First-principles data

[MACE-MPA-0 (machine-learned potential)] monoclinic Al1 As1 Ga1 In2 P3 (space group #8): volume = 24.3 Å³ per atom
[HSE12] trigonal As1 Ga4 N3 (space group #156), under biaxial strain of -1.5% in the (10-10) plane: near-Fermi-level density of states (DOS, window half-width ≈ 0.2 eV) = 0.043 states/eV per atom
[SevenNet-l3i5 (machine-learned potential)] tetragonal Al3 Ga1 Gd1 (space group #107) (remark: without LO-TO splitting): highest optical phonon frequency at Γ = 375 cm^-1
[DFT (PBEsol)] tetragonal Cd1 Hg2 Mg1 Te4 (space group #121): heat of formation = -0.36 eV atom⁻¹